Simulation summary

Compound  Symmetry  Method  Cell volume per atom [Å^3/atom]
cubic Cu$_3$CdO$_4$  Pm$\bar{3}$m  revPBE  11.0